PBEsol on r2SCAN geometries predicts that vacancy-assisted La migration in tetragonal Ru2Al3 (I4/mmm) (substitutional on the Ru site, paired with a Ru vacancy, chemical potentials limited by the elemental phases or spontaneous vacancy formation, competing compounds neglected) (remark: the same calculation in r2SCAN missed its lab check; diffusion in real samples may be far faster) has an activation energy of diffusion with equilibrium vacancies (Ru-rich) of 4.80 eV and an activation energy of diffusion with equilibrium vacancies (Al-rich) of 3.12 eV.
optB86b-vdW on r2SCAN geometries gives vacancy-assisted Ta migration in tetragonal IrO2 (P42/mnm) (substitutional on the Ir site, paired with an Ir vacancy, chemical potentials limited by the elemental phases or spontaneous vacancy formation, competing compounds neglected) (remark: the same calculation in r2SCAN missed its lab check; a lower path may be missing; diffusion in real samples may be far faster) an activation energy of diffusion with equilibrium vacancies (Ir-rich) of 7.28 eV and an activation energy of diffusion with equilibrium vacancies (O-rich) of 4.45 eV.
optB86b-vdW on r2SCAN geometries predicts that vacancy-assisted Re migration in cubic RhAl (Pm-3m) (substitutional on the Rh site, paired with a Rh vacancy, chemical potentials limited by the elemental phases or spontaneous vacancy formation, competing compounds neglected) (remark: the same calculation in r2SCAN missed its lab check; diffusion in real samples may be far faster) has an activation energy of diffusion with equilibrium vacancies (Rh-rich) of 6.09 eV and an activation energy of diffusion with equilibrium vacancies (Al-rich) of 4.36 eV.